DFT results

the β-Al₀.₅In₀.₂₅Ga₁.₂₅O₃/β-Ga₂O₃ heterojunction, strained to β-Ga₂O₃ (−201) was studied in a dielectric-dependent hybrid with spin–orbit coupling (remark: this method failed a lab check: barrier for holes), where its valence band lineup (β-Al₀.₅In₀.₂₅Ga₁.₂₅O₃ measured from β-Ga₂O₃) equals 0.148 eV. Within HSE06 with spin–orbit coupling, the In₀.₇₅Al₀.₂₅As₀.₃₁₂₅P₀.₁₂₅Sb₀.₅₆₂₅/Hg₀.₃₁₂₅Mg₀.₆₈₇₅S₀.₁₂₅Te₀.₈₇₅ heterojunction, strained to MgSe₀.₁₈₇₅Te₀.₈₁₂₅ (110) is found to have a valence band lineup (In₀.₇₅Al₀.₂₅As₀.₃₁₂₅P₀.₁₂₅Sb₀.₅₆₂₅ measured from Hg₀.₃₁₂₅Mg₀.₆₈₇₅S₀.₁₂₅Te₀.₈₇₅) of 0.820 eV, a calculated Eg(In₀.₇₅Al₀.₂₅As₀.₃₁₂₅P₀.₁₂₅Sb₀.₅₆₂₅) of 0.211 eV and a calculated Eg(Hg₀.₃₁₂₅Mg₀.₆₈₇₅S₀.₁₂₅Te₀.₈₇₅) of 1.55 eV. SrZr0.25Ge0.75O3/SrTiO3 on Sr0.5Pb0.5TiO3(001) was studied in a dielectric-dependent hybrid with spin–orbit coupling, where its valence band lineup (SrZr₀.₂₅Ge₀.₇₅O₃ measured from SrTiO₃) equals -0.255 eV, its calculated Eg(SrZr₀.₂₅Ge₀.₇₅O₃) equals 4.64 eV and its calculated Eg(SrTiO₃) equals 3.44 eV. the KNbO₃/K₀.₅Na₀.₅SbO₃ heterojunction, strained to KNbO₃ (001) was studied in a dielectric-dependent hybrid with spin–orbit coupling, where its valence band lineup (KNbO₃ measured from K₀.₅Na₀.₅SbO₃) equals 0.405 eV, its calculated Eg(KNbO₃) equals 2.89 eV and its calculated Eg(K₀.₅Na₀.₅SbO₃) equals 1.90 eV. LaIn0.75Lu0.25O3/KTa0.75Nb0.25O3 on PrScO3(001) was studied in a dielectric-dependent hybrid with spin–orbit coupling, where its valence band lineup (LaIn₀.₇₅Lu₀.₂₅O₃ measured from KTa₀.₇₅Nb₀.₂₅O₃) equals 0.192 eV, its calculated Eg(LaIn₀.₇₅Lu₀.₂₅O₃) equals 5.25 eV and its calculated Eg(KTa₀.₇₅Nb₀.₂₅O₃) equals 3.36 eV. the Al₀.₁₈₇₅Ga₀.₈₁₂₅N/Al₀.₄₃₇₅Ga₀.₅₆₂₅N heterojunction, strained to Al₀.₁₈₇₅Ga₀.₈₁₂₅N (0001) was studied in HSE06 with spin–orbit coupling (remark: this method failed a lab check: barrier for holes), where its valence band lineup (Al₀.₁₈₇₅Ga₀.₈₁₂₅N measured from Al₀.₄₃₇₅Ga₀.₅₆₂₅N) equals 0.188 eV. AlP/Hg0.125Mg0.875S on AlP0.875Sb0.125(110) was studied in HSE06 with spin–orbit coupling, where its valence band lineup (AlP measured from Hg₀.₁₂₅Mg₀.₈₇₅S) equals 1.22 eV, its calculated Eg(AlP) equals 2.16 eV and its calculated Eg(Hg₀.₁₂₅Mg₀.₈₇₅S) equals 3.38 eV. Within HSE06 with spin–orbit coupling, InP/ZnTe on InAs0.5P0.5(110) is found to have a valence band lineup (InP measured from ZnTe) of -0.369 eV, a calculated Eg(InP) of 1.13 eV and a calculated Eg(ZnTe) of 2.02 eV. the β-Al₀.₂₅Ga₁.₇₅O₃/β-Al₀.₇₅In₀.₅Ga₀.₇₅O₃ heterojunction, strained to β-Al₀.₂₅Ga₁.₇₅O₃ (001) was studied in a dielectric-dependent hybrid with spin–orbit coupling (remark: this method failed a lab check: barrier for holes), where its valence band lineup (β-Al₀.₂₅Ga₁.₇₅O₃ measured from β-Al₀.₇₅In₀.₅Ga₀.₇₅O₃) equals -0.141 eV. Within HSE06 with spin–orbit coupling, the GaAs/ZnSe heterojunction, strained to Ge (110) is found to have a valence band lineup (GaAs measured from ZnSe) of 0.956 eV, a calculated Eg(GaAs) of 1.31 eV and a calculated Eg(ZnSe) of 2.32 eV. In experiments on the interface of GaAs with ZnSe, the valence band offset is 0.96 eV (GaAs's edge is the higher, (110) face, crystalline ZnSe deposited on hot GaAs(110), photoemission). Within HSE06 with spin–orbit coupling, the In₀.₀₆₂₅Al₀.₉₃₇₅N/AlN heterojunction, strained to AlN (0001) (remark: this method failed a lab check: barrier for holes) is found to have a valence band lineup (In₀.₀₆₂₅Al₀.₉₃₇₅N measured from AlN) of 0.182 eV. the BiGaO₃/KTaO₃ heterojunction, strained to SrTiO₃ (001) was studied in a dielectric-dependent hybrid with spin–orbit coupling, where its valence band lineup (BiGaO₃ measured from KTaO₃) equals 0.939 eV, its calculated Eg(BiGaO₃) equals 3.19 eV and its calculated Eg(KTaO₃) equals 3.85 eV. Si0.65625Ge0.21875Sn0.125/Ge on Ge(001) was studied in HSE06 with spin–orbit coupling, where its valence band lineup (Si₀.₆₅₆₂₅Ge₀.₂₁₈₇₅Sn₀.₁₂₅ measured from Ge) equals -0.318 eV, its calculated Eg(Si₀.₆₅₆₂₅Ge₀.₂₁₈₇₅Sn₀.₁₂₅) equals 0.724 eV and its calculated Eg(Ge) equals 0.716 eV. Within HSE06 with spin–orbit coupling, the Mg₀.₁₂₅Zn₀.₈₇₅O/Cd₀.₂₅Zn₀.₇₅O heterojunction, strained to In₀.₂₅Ga₀.₇₅N (0001) (remark: this method failed a lab check: barrier for holes) is found to have a valence band lineup (Mg₀.₁₂₅Zn₀.₈₇₅O measured from Cd₀.₂₅Zn₀.₇₅O) of -0.170 eV. the Ge/In₀.₂₅Ga₀.₇₅P heterojunction, strained to GaAs (110) was studied in HSE06 with spin–orbit coupling, where its valence band lineup (Ge measured from In₀.₂₅Ga₀.₇₅P) equals 0.955 eV, its calculated Eg(Ge) equals 0.711 eV and its calculated Eg(In₀.₂₅Ga₀.₇₅P) equals 1.90 eV. the Mg₀.₃₇₅Zn₀.₆₂₅O/Mg₀.₀₆₂₅Zn₀.₉₃₇₅O heterojunction, strained to Mg₀.₀₆₂₅Zn₀.₉₃₇₅O (0001) was studied in HSE06 with spin–orbit coupling (remark: this method failed a lab check: barrier for holes), where its valence band lineup (Mg₀.₃₇₅Zn₀.₆₂₅O measured from Mg₀.₀₆₂₅Zn₀.₉₃₇₅O) equals -0.275 eV. the BaSnO₃/LaScO₃ heterojunction, strained to BaSnO₃ (001) was studied in a dielectric-dependent hybrid with spin–orbit coupling, where its valence band lineup (BaSnO₃ measured from LaScO₃) equals -0.493 eV, its calculated Eg(BaSnO₃) equals 3.03 eV and its calculated Eg(LaScO₃) equals 6.04 eV. the ZnSe/GaAs heterojunction, strained to GaAs (110) was studied in HSE06 with spin–orbit coupling, where its valence band lineup (ZnSe measured from GaAs) equals -0.956 eV, its calculated Eg(ZnSe) equals 2.32 eV and its calculated Eg(GaAs) equals 1.30 eV. Measurements on the interface of GaAs with ZnSe find a valence band offset of 0.96 eV (GaAs's edge is the higher). the Al₀.₁₈₇₅Ga₀.₈₁₂₅N/In₀.₁₈₇₅Ga₀.₈₁₂₅N heterojunction, strained to Al₀.₁₈₇₅Ga₀.₈₁₂₅N (0001) was studied in HSE06 with spin–orbit coupling (remark: this method failed a lab check: barrier for holes), where its valence band lineup (Al₀.₁₈₇₅Ga₀.₈₁₂₅N measured from In₀.₁₈₇₅Ga₀.₈₁₂₅N) equals -0.445 eV. the Al₀.₇₅Ga₀.₂₅N/In₀.₁₂₅Al₀.₈₇₅N heterojunction, strained to Al₀.₈₇₅Ga₀.₁₂₅N (10−10) was studied in HSE06 with spin–orbit coupling (remark: this method failed a lab check: barrier for holes), where its valence band lineup (Al₀.₇₅Ga₀.₂₅N measured from In₀.₁₂₅Al₀.₈₇₅N) equals -0.0159 eV. the KNbO₃/BaTiO₃ heterojunction, strained to K₀.₅Na₀.₅TaO₃ (001) was studied in a dielectric-dependent hybrid with spin–orbit coupling, where its valence band lineup (KNbO₃ measured from BaTiO₃) equals -0.254 eV, its calculated Eg(KNbO₃) equals 2.96 eV and its calculated Eg(BaTiO₃) equals 3.20 eV. Within a dielectric-dependent hybrid with spin–orbit coupling, K0.5Ag0.5NbO3/BaTiO3 on K0.5Ag0.5NbO3(001) is found to have a valence band lineup (K₀.₅Ag₀.₅NbO₃ measured from BaTiO₃) of 0.0492 eV, a calculated Eg(K₀.₅Ag₀.₅NbO₃) of 2.73 eV and a calculated Eg(BaTiO₃) of 3.20 eV. Within HSE06 with spin–orbit coupling, the AlN/Al₀.₃₁₂₅Ga₀.₆₈₇₅N heterojunction, strained to Al₀.₆₈₇₅Ga₀.₃₁₂₅N (0001) (remark: this method failed a lab check: barrier for holes) is found to have a valence band lineup (AlN measured from Al₀.₃₁₂₅Ga₀.₆₈₇₅N) of -0.495 eV. Within a dielectric-dependent hybrid with spin–orbit coupling, the SrZr₀.₅Sn₀.₅O₃/LaSc₀.₂₅Y₀.₇₅O₃ heterojunction, strained to BaSnO₃ (001) is found to have a valence band lineup (SrZr₀.₅Sn₀.₅O₃ measured from LaSc₀.₂₅Y₀.₇₅O₃) of -0.519 eV, a calculated Eg(SrZr₀.₅Sn₀.₅O₃) of 6.46 eV and a calculated Eg(LaSc₀.₂₅Y₀.₇₅O₃) of 6.69 eV. Within a dielectric-dependent hybrid with spin–orbit coupling, the LaScO₃/La₀.₅Bi₀.₅ScO₃ heterojunction, strained to LaScO₃ (001) is found to have a valence band lineup (LaScO₃ measured from La₀.₅Bi₀.₅ScO₃) of -0.750 eV, a calculated Eg(LaScO₃) of 6.17 eV and a calculated Eg(La₀.₅Bi₀.₅ScO₃) of 3.85 eV. the Si₀.₀₉₃₇₅Ge₀.₉₀₆₂₅/ZnS₀.₅Se₀.₁₂₅Te₀.₃₇₅ heterojunction, strained to GaAs (110) was studied in HSE06 with spin–orbit coupling, where its valence band lineup (Si₀.₀₉₃₇₅Ge₀.₉₀₆₂₅ measured from ZnS₀.₅Se₀.₁₂₅Te₀.₃₇₅) equals 1.14 eV, its calculated Eg(Si₀.₀₉₃₇₅Ge₀.₉₀₆₂₅) equals 0.745 eV and its calculated Eg(ZnS₀.₅Se₀.₁₂₅Te₀.₃₇₅) equals 2.16 eV. BaTi0.5Ge0.5O3/La0.5Bi0.5Ga0.25Sc0.75O3 on BaTi0.5Ge0.5O3(001) was studied in a dielectric-dependent hybrid with spin–orbit coupling, where its valence band lineup (BaTi₀.₅Ge₀.₅O₃ measured from La₀.₅Bi₀.₅Ga₀.₂₅Sc₀.₇₅O₃) equals -0.846 eV, its calculated Eg(BaTi₀.₅Ge₀.₅O₃) equals 4.28 eV and its calculated Eg(La₀.₅Bi₀.₅Ga₀.₂₅Sc₀.₇₅O₃) equals 3.78 eV. Within a dielectric-dependent hybrid with spin–orbit coupling, the BiAl₀.₅Lu₀.₅O₃/K₀.₅Na₀.₅SbO₃ heterojunction, strained to K₀.₅Na₀.₅SbO₃ (001) is found to have a valence band lineup (BiAl₀.₅Lu₀.₅O₃ measured from K₀.₅Na₀.₅SbO₃) of 0.938 eV, a calculated Eg(BiAl₀.₅Lu₀.₅O₃) of 3.41 eV and a calculated Eg(K₀.₅Na₀.₅SbO₃) of 2.58 eV. In0.1875Al0.8125As0.3125P0.6875/Ge on Ge(110) was studied in HSE06 with spin–orbit coupling, where its valence band lineup (In₀.₁₈₇₅Al₀.₈₁₂₅As₀.₃₁₂₅P₀.₆₈₇₅ measured from Ge) equals -1.36 eV, its calculated Eg(In₀.₁₈₇₅Al₀.₈₁₂₅As₀.₃₁₂₅P₀.₆₈₇₅) equals 2.06 eV and its calculated Eg(Ge) equals 0.716 eV. Within a dielectric-dependent hybrid with spin–orbit coupling, the PbHfO₃/PbHf₀.₇₅Sn₀.₂₅O₃ heterojunction, strained to PbHfO₃ (001) is found to have a valence band lineup (PbHfO₃ measured from PbHf₀.₇₅Sn₀.₂₅O₃) of 0.0924 eV, a calculated Eg(PbHfO₃) of 3.48 eV and a calculated Eg(PbHf₀.₇₅Sn₀.₂₅O₃) of 3.49 eV. GaAs/Ge on GaAs(110) was studied in HSE06 with spin–orbit coupling, where its valence band lineup (GaAs measured from Ge) equals -0.583 eV, its calculated Eg(GaAs) equals 1.30 eV and its calculated Eg(Ge) equals 0.711 eV. Experimentally, the interface of GaAs with Ge has a valence band offset of 0.55 eV (in size, p-Ge on N,P-GaAs, C-V intercept). Within HSE06 with spin–orbit coupling, the Al₀.₁₈₇₅Ga₀.₈₁₂₅N/GaN heterojunction, strained to Al₀.₁₈₇₅Ga₀.₈₁₂₅N (0001) (remark: this method failed a lab check: barrier for holes) is found to have a valence band lineup (Al₀.₁₈₇₅Ga₀.₈₁₂₅N measured from GaN) of -0.150 eV.